{"compound": "Fe4O4(AsO4)3", "space_group": "P-43m", "method": "r²SCAN+U", "V/N [A^3/atom]": 20.5}
{"compound": "Yb2ScNbO6", "space_group": "Fm-3m, No. 225", "method": "r2SCAN", "calculated minimum direct energy gap [eV]": 0.17, "calculated band gap with SOC [eV]": 0.00}
{"compound": "FeRuIrAl", "space_group": "F-43m, No. 216", "method": "r2SCAN", "C_abs/V of a small sphere in water (400–700 nm) [μm²/μm³]": 8.2, "C_abs/V of a small sphere in water (700–1350 nm) [μm²/μm³]": 5.0}
{"compound": "C12H18Cd3N12O2S4", "space_group": "P-1, No. 2", "method": "HSE06", "calculated minimum direct energy gap [eV]": 4.66, "calculated band gap with SOC [eV]": 4.66}
{"compound": "Na3LiBi2O6", "space_group": "C2/m", "method": "r2SCAN", "lithium electric field gradient (V_zz) [×10²¹ V/m²]": 0.031, "η_Q(Li)": 0.22, "magnitude of the Li quadrupole coupling constant [MHz]": 0.030, "frequency of the uppermost Li NQR line [MHz]": 0.015, "bismuth electric field gradient (V_zz) [×10²¹ V/m²]": 6.62, "η_Q(Bi)": 0.28}
{"compound": "Y3Ni2Ge4", "space_group": "C2/m", "method": "r2SCAN", "real part of the dielectric constant at a wavelength of 633 nm": 2.3, "Im(ε) at 633 nm": 15}
{"compound": "Mg12Zn6Ga", "space_group": "R-3", "method": "r2SCAN", "reflectance (λ = 450 nm) [%]": 87, "reflectance (λ = 550 nm) [%]": 87, "reflectance (λ = 633 nm) [%]": 87, "reflectance (λ = 650 nm) [%]": 87}
{"compound": "Sr2AlPaO6", "space_group": "P2_1/c, No. 14", "method": "r²SCAN shifted to the HSE06 gap", "n_b(589 nm)": 1.93, "refractive index (589 nm, 16° from c)": 1.93, "index of refraction at 589 nm along a principal axis tilted 19° from a": 1.94}
{"compound": "Sc3Ti2Zn3", "space_group": "Immm, No. 71", "method": "r2SCAN", "resistivity–mean free path product along the worst axis [×10⁻¹⁶ Ω m²]": 28.8}
{"compound": "AcAg2BSe4", "space_group": "I222", "method": "r2SCAN", "silver electric field gradient (V_zz) [×10²¹ V/m²]": 10.2, "η_Q(Ag)": 0.88, "actinium electric field gradient (V_zz) [×10²¹ V/m²]": -15.9, "η_Q(Ac)": 0.18, "boron electric field gradient (V_zz) [×10²¹ V/m²]": 0.23, "η_Q(B)": 0.42}
{"compound": "ErAgSe2", "space_group": "P2_12_12_1, No. 19", "method": "r2SCAN", "average volume of silver atoms by Bader partitioning [Å^3]": 21.5, "average volume of erbium atoms by Bader partitioning [Å^3]": 15.5, "average volume of selenium atoms by Bader partitioning [Å^3]": 30.2}
{"compound": "TaRhB2", "space_group": "Pnma, No. 62", "method": "r2SCAN", "V/N [A^3/atom]": 10.6}